Simulation summary

compound & symmetry & system & method & remark & lower limit of the stable charge states [e] \\
\hline
alpha-Ga2O3 & R-3c & Ir on Ga's site & DD-RSH-CAM & - & 0.00 \\
Ga$_7$AlAs$_8$ & F$\bar{4}$3m & Ta atom occupying an Al lattice site, an ordered alloy & r²SCAN with HSE06 band edges & a further charge may be stable & 0.00 \\
ScAl7N8 & Cm & Ce on Sc's site, an ordered alloy & HSE06 hybrid DFT & a further charge may be stable; not checked against measurements & 0.00 \\
ordered inverse spinel zinc orthostannate & P4$_1$22 & B atom occupying a Sn lattice site & r²SCAN with HSE06 band edges & a further charge may be stable; this method missed its lab check & -1 \\